Simulation summary

Crystal	Symmetry	System	Method	net spin magnetization integrated over the cell [μ_B]	Maximum spin magnetic moment on a single atom [μ_B]
Ba6S5Te	#12	antimony substitutional on tellurium (Sb_{Te}), sublattice concentration 1/4	r2SCAN	1	0.595